## In₃PAs₂ (space group Cm)
DFT-r2SCAN results
energy measured from that of the Pm ordering with an unlike-pair fraction of 44%: 1.885 meV/atom